DFT results

Zr at the coincidence-site interface formed by joining Cu(111) to Ru(0001), substituting on the most open Cu site, one solute atom per 0.72 nm², matched at 13:12 surface cells, rotated by 16.1°, Ru strained by -2.7% and -2.7% / r2SCAN (remark: not checked against measurements; an idealized interface, with no sites tried inside the Ru) / solute segregation energy, referenced to a substitutional site in bulk Cu (negative values favour segregation) -1.18 eV
interstitial oxygen in amorphous indium zinc oxide (In:Zn = 1:3), at a site where it rests at charge 0 as a peroxide ion, with O bonded to Zn at 2.08 Å, In at 2.27 Å, and O bonded to Zn at 2.02 Å, Zn at 2.02 Å, Zn at 2.05 Å, Fermi level at the conduction band minimum, against ½O2 / DD-PBE0 (remark: a learned potential made the glass; not checked against measurements, and a related check on crystals missed; one site in one model; includes a lasting rearrangement of the glass) / defect formation energy, q = -2 -0.85 eV
free pair of neutral technetium and hafnium atoms, lowest electronic state found, head-on collision, by centre-of-mass energy / scalar-relativistic LDA (remark: not checked against measurements) / closest-approach distance at 300 eV 0.926 Å / closest-approach distance at 1000 eV 0.704 Å / closest-approach distance at 3000 eV 0.521 Å
gaseous Ta(NtBu)Cl3, name: (tert-butylimido)trichlorotantalum / ωB97X-D3(BJ) / vibrational zero-point energy 3.574 eV
process GeH₂Br(g) + e⁻ → GeH₂(g) + Br⁺(g) + 2e⁻ / CCSD(T)//ωB97X-D3(BJ) (remark: not checked against measurements) / reaction threshold energy from thermochemistry at 0 K 14.06 eV
gaseous AlMe(nPr), name: methyl(propyl)aluminium / binary-encounter-Bethe (BEB) theory on Hartree-Fock orbitals with an ωB97M-V threshold (remark: not checked against measurements) / maximum total electron-impact ionization cross section 14.9 Å² / electron energy at the ionization cross section maximum 66 eV
HfO2/SiO2 on Si(001) (model 2), O atom (bonded to 5 Hf at 2.11 to 2.82 Å; 3.6 Å into the amorphous HfO2 from the SiO2/HfO2 interface nearest the channel's lower face) in a stack / r2SCAN ΔSCF on HSE06 geometries (remark: atoms' shifts narrowly missed their lab check; one small model of the interface; includes this model's interface dipole) / ΔEB(O 1s) relative to the average inside the amorphous SiO₂ on the upper channel face -2.37 eV
amorphous multicomponent oxide with In, Ga and Zn cations in a mole ratio of 4:2:3, O atom (bonded to 3 In; 3.51 Å from the defect) at interstitial H (charge -1; as a hydroxyl; nearest metals Zn at 2.7 Å, Ga at 2.7 Å, Zn at 2.7 Å, In at 2.8 Å and In at 3.0 Å) / r2SCAN (remark: such values missed their lab check; a learned potential made the glass; metals trap two of the electrons, and in HSE06 such forms are almost never as stable as charge +1; includes a lasting rearrangement of the glass) / ¹⁷O C_Q 5.60 MHz / asymmetry ηQ of the quadrupole coupling tensor 0.53
Ba₃Zr₂O₇ in the Ruddlesden-Popper structure, stress-free / r2SCAN+rVV10 (remark: not checked against measurements) / energy relative to 2 perovskite BaZrO3 + 1 rock-salt BaO -173.9 meV per formula unit
amorphous Ta50Si20N30, without spin / PBEsol on rescaled r2SCAN cells (remark: not checked against measurements; a learned potential made the glass) / volumetric mass density 12.44 g/cm^3
added gallium atom in sp²-hybridized amorphous BN, charge +1, mean over cells / r2SCAN (remark: the glass is a bond-switching model) / Ga Bader charge, transition-state configuration of migration 0.80 e / total spin moment at the transition state (TS) of the hop 0 μB / NN distance of Ga (migration transition state, TS) 2.22 Å / network deformation energy of the glass in the activated state of the diffusion hop -0.39 eV
free-standing (112) slab of tetragonal (P42/nmc) HfO₂ with 3 cation layers, indexed on a 3.6 × 3.6 × 5.2 Å cell, bare, held to its symmetry / LDA on r2SCAN+rVV10 geometries (remark: not checked against measurements) / parent bulk phase energy with the monoclinic (P21/c) bulk set to zero 114.6 meV per cation